unmodified ZrO2(-111) in the monoclinic phase, ordered monolayer of the alcohol C8H18O (R-OH → RO* + H*, R = octyl, H* on a surface anion) | r2SCAN+rVV10 on rev-vdW-DF2 geometries (remark: not checked against measurements; a small difference, which magnifies errors; at one density or more, protons moved, so the layer isn't quite the equation's product) | incremental reaction energy per added molecule (2.25 → 4.51 nm⁻², negative if exothermic): -1.7 eV
AlN(0001) with 3 OH + 1 H2O per four top-layer Al atoms, one on each, etch step *Al + *OH + HCl(g) → *Al-Cl + H2O(g) (HCl turning OH into H2O), supercell cross-section 1.00 nm² | r2SCAN+rVV10 (remark: other bonds change too; the polar slab has an unscreened field; the saddle covers only a later part of the step; the saddle may be that of another motion; the surface is metastable, as it has a lower form; charges from the smooth valence density) | q_Bader(reacting O) at the TS: -1.46 e | q_Bader(reacting Cl) at the TS: -0.74 e | q_Bader(reacting H) at the TS: 0.64 e
vanadium nitride (space group P-6m2, hexagonal), vacancy-assisted Si migration, occupying the N lattice site, associated with a missing N atom | PBEsol on r2SCAN geometries (remark: not checked against measurements; a structure wasn't relaxed in its final electronic state; an upper bound; activation energies built on it missed their lab check) | migration barrier within the (001) plane: 3.57 eV | Em (3D), upper bound: 4.86 eV | highest saddle-point energy for solute jumps, relative to the most stable solute–vacancy pair: 1.63 eV
gas-phase reaction MoH2Cp2 + Si(OH)3(Si(OH)3) → MoH(Si(OH)3)Cp2 + SiH(OH)3, second reactant: a molecular model of an oxygen vacancy, which is an Si-Si bond; surface modeled: silica | ωB97M-V//ωB97X-D3(BJ) (remark: not checked against measurements) | enthalpy change of the reaction at 298 K: -62.8 kJ mol⁻¹ | Gibbs free energy of the products relative to the reactants at 100 °C and 1 bar: -64.1 kJ mol⁻¹ | Gibbs free energy of the products relative to the reactants at 200 °C and 1 bar: -64.6 kJ mol⁻¹ | Gibbs free energy of the products relative to the reactants at 300 °C and 1 bar: -65.1 kJ mol⁻¹ | Gibbs free energy of the products relative to the reactants at 400 °C and 1 bar: -65.5 kJ mol⁻¹
tetragonal rutile tin dioxide, In atom occupying a Sn lattice site, charge +1, spin 1, about C2v symmetry, nucleus: In with 6 O at 2.06 to 2.31 Å, part of the defect, 2.3 Å from the atom with the most spin | PBEsol on HSE06 geometries (remark: not a gapped ground state in this method; the isotropic part lacks core polarization) | isotropic part of the ¹¹⁵In hyperfine interaction: -49.0 MHz | axial hyperfine parameter b for indium-115 (with A∥ = a + 2b): -0.72 MHz
zinc blende gallium arsenide (space group F-43m, cubic), B-vacancy pair (B_Ga–v_As), net magnetization 1 μB (q = 0), 0 μB (q = -1), metastable geometry for q = 0 | HSE06 + one-dimensional multiphonon theory (remark: the same atoms are lower as another defect; a lower electronic state was found; the pair isn't bound at some charges; one vibration describes it poorly; other routes probably dominate; such values missed their lab check badly, and real capture can be far faster) | direct NMP hole capture cross section, 300 K, charge state -1: 9.5e-23 cm² | direct NMP hole capture cross section, 450 K, charge state -1: 2.6e-21 cm² | Cp (300 K, direct multiphonon capture, defect charge q = -1 before capture): 1.5e-15 cm³/s | Ea of the hole-capture cross-section σp(T) around 300 K (initial charge state q = -1): 0.21 eV
Al3Pd2 (space group P-3m1, trigonal), free-standing 0.21 nm thick (11-20) film, 1 atom thick, at 300 K, current in the [0001] direction | RPBE on rescaled r2SCAN geometries (remark: not checked against measurements) | ballistic conductance per width G/W at -0.2 eV relative to the Fermi level: 3.12 G₀/nm | ballistic conductance per width G/W at -0.1 eV relative to the Fermi level: 3.38 G₀/nm | ballistic conductance per width G/W at +0.1 eV relative to the Fermi level: 3.79 G₀/nm | ballistic conductance per width G/W at +0.2 eV relative to the Fermi level: 3.46 G₀/nm
corundum (alumina), Si atom occupying an Al lattice site, overall spin moment 1 μB when the defect charge is -2, 0 μB when it is -3 | DD-r2SCAN | (3-/2-) defect level above the top of the valence band: 8.98 eV | (3-/2-) defect level below the bottom of the conduction band: 1.17 eV
reaction Mo((CH3)3CN)2(N(CH3)2)2* → Mo((CH3)3CN)(N(CH3)2)2* + (CH3)3CN* on Mo/Si-terminated tetragonal MoSi2(110) | RPBE//rev-vdW-DF2 (remark: this method puts whole depositions too far uphill) | surface reaction energy ΔE, each adsorbate in its own cell: -2.04 eV
gallium interstitial in amorphous WO3, q = +3 e, averaged over the simulation cells | r2SCAN+rVV10 on r2SCAN geometries (remark: not checked against measurements; a learned potential made the glass; a saddle is unconfirmed; a lower path may be missing) | barrier for 10 Å migration out of its deepest site: 2.59 eV
ZnO (P63mc) with Mn on 2.78% of the Zn sites (1.2×10²¹ cm⁻³), periodic array of neutral dopants, at the undoped r2SCAN lattice, no spin-orbit coupling | DFT-r2SCAN (remark: not checked against measurements; one dopant per cell can't show mixed charge states) | number of free carriers each dopant contributes to the host bands: 0.00
clean Ru(10-10), ordered monolayer of the carboxylic acid C13H26O2 (R-COOH → RCOO* + ½ H2, R = dodecyl), 4.36 molecules/nm², 1 per cell | r2SCAN+rVV10 on rev-vdW-DF2 geometries (remark: not checked against measurements) | monolayer formation energy per molecule from the uncoated substrate and the vapor (negative values favorable): -2.94 eV | φ (uncoated substrate): 4.83 eV
amorphous oxide of Ga and Zn in the atomic ratio 5:1, Zn atom (neighbours O at 1.88, 1.91 and 2.03 Å; nearest metal Ga at 3.14 Å; 2.59 Å from the defect) at an O vacancy (charge +2; the missing O was bonded to 2 Ga and 1 Zn; nearest metals Ga at 2.1 Å, Ga at 2.5 Å, Zn at 2.6 Å, Ga at 2.9 Å and Ga at 3.3 Å) | HSE06 ΔSCF on r2SCAN geometries (remark: not checked against measurements; a learned potential made the glass; includes a lasting rearrangement of the glass; without the cell's charged background, about 0.2 eV higher per unit of positive charge) | Zn 2p chemical shift in binding energy, referenced to the average of all Zn sites in the defect-free film: 0.83 eV
α-quartz SiO2 (space group P3221), Hg on Si's site, charge +1, spin 3/2, about C1 symmetry, nucleus: Hg with 2 O at 1.93 to 1.98 Å, part of the defect, 2.49 Å from the atom with the most spin | r2SCAN on HSE06 geometries (remark: a lower, rearranged state exists; the ground state is unsure) | atomic spin population (Voronoi partitioning): 0.113 electrons
aqueous conversion of [Pb(CH2N5)(OH)(H2O)3] (roughly square pyramidal, singlet, ligand bound by 1 ring N) to [Pb(CH2N5)(OH)(H2O)] (trigonal pyramidal, singlet, ligand bound by 1 ring N), balanced by liquid water; ligand, in any protonation state: 5-aminotetrazolate | PBE0-D3(BJ)/SMD//B3LYP-D4 with no outer waters (remark: not checked against measurements) | standard Gibbs free energy change at 25 °C: -10.5 kJ mol⁻¹
one N atom on free-standing graphene with a 21.8° tilt boundary of pentagons and heptagons | transition-state theory on HSE06-D3(BJ) on r2SCAN+rVV10 geometries (remark: not checked against measurements; bonds of the sheet break open; only between two bound sites, not for getting free; leaving the opening costs more; rough, by a factor of ten or more; no tunnelling) | log_10[k(25 °C)/s⁻¹] for crossing the sheet-penetration barrier from the site where it lands: -3.8 | log_10[k(400 °C)/s⁻¹] for crossing the sheet-penetration barrier from the site where it lands: 5.5
interstitial O in amorphous In-Zn oxide (In:Zn = 1:1), at a site where it rests at charge 0 as a peroxide ion, with O bonded to Zn at 1.99 Å, Zn at 2.16 Å, In at 2.21 Å, and O bonded to Zn at 2.12 Å, Zn at 2.19 Å, In at 2.30 Å | DFT-r2SCAN (remark: a learned potential made the glass; not checked against measurements, and a related check on crystals missed; one site in one model; includes a lasting rearrangement of the glass) | (2-/0) defect level above the top of the valence band: 0.55 eV
isolated Ta atom adsorbed on the basal plane of single-layer 1T-HfS2 | r2SCAN+rVV10 | d_min(adatom–S) at the saddle point of the lowest-energy hopping path: 2.29 Å | transition-state height above the clean surface's topmost atom, for the lowest-barrier hop: 0.27 Å | Bader charge in the transition state (TS) of the easiest hop: 1.00 e | adatom local spin magnetic moment, magnitude, by Hirshfeld analysis at the saddle of the minimum-barrier hop: 0.27 Bohr magnetons
stibnite antimony trisulfide, interstitial Ti, optimal growth conditions for doping, Ti at -3.5 eV on a chemical-potential scale where the pure element is 0 | r2SCAN+rVV10 with HSE06 band edges (remark: a lower state may be missing; the guest may have taken a host atom's site; not checked against measurements) | charge-state 0 formation energy (EF at the VB maximum): 2.37 eV | charge-state -2 formation energy (EF at the VB maximum): 5.47 eV
hydroxylated monoclinic HfO2(-111), with 2.3 terminal OH and 2.3 bridging OH per nm², reaction O-H* + SiBr4 → O-SiBr3* + HBr (first ligand exchange), 1.31 nm² cell | r2SCAN+rVV10 (remark: charges from the smooth valence density) | QTAIM charge on the reacting O atom at the transition state: -1.50 e | QTAIM charge on the reacting H atom at the transition state: 0.66 e | QTAIM charge on the reacting Si atom at the transition state: 2.60 e | QTAIM charge on the reacting Br atom at the transition state: -0.60 e
diamond-structure Si (Fd-3m) in which Mn replaces 0.781% of the atoms (N_Mn = 3.9×10²⁰ cm⁻³), neutral dopants in a periodic supercell, undoped r2SCAN lattice parameters, without SOC | TASK on r2SCAN geometries (remark: not checked against measurements; its carriers are neither clearly free nor bound; the valence band edge is ill-defined) | calculated mean position of the lowest impurity band in the majority spin channel within the gap above E_VBM: 0.10 eV | calculated minimum energy of the lowest spin-majority impurity band in the band gap, measured from the valence band maximum: -0.04 eV | calculated E_top − E_VBM of the lowest majority-spin in-gap impurity band: 0.61 eV | occupation of the lowest in-gap majority-spin impurity band: 92 % | manganese share of the lowest majority-spin impurity-derived band in the band gap: 29 % | Mn-neighbor fraction of the lowest majority-spin IB in the gap: 28 %
the reaction CH3CH(CH3)NH2* → CH3CH(CH3)NH* + H* on Al-terminated Ni2Al3(10-11) | RPBE//rev-vdW-DF2 | activation energy from the adsorbed reactant: 0.89 eV | TS energy vs. gas-phase reactant: 0.18 eV
4H-silicon carbide, interstitial Ir, 4H polytype, charge +2, spin 1/2, about Cs symmetry, nucleus: Si with 4 C at 1.77 to 2.05 Å and 1 Ir at 2.20 Å, 2.2 Å from the atom with the most spin, mean of 2 alike | PBEsol on HSE06 geometries (remark: this charge is never the stable one; sensitive to the k-mesh) | atomic spin population (Voronoi partitioning): 0.040 electrons
individual Nb atom on a free-standing 1H-MoTe2 monolayer in which O occupies one Te site of the upper Te plane | r2SCAN+rVV10 (remark: not checked against measurements; the top is a crossing of two electronic states; assumes that the spin changes freely) | activation energy for penetration of the sheet from its lowest-energy site: 4.03 eV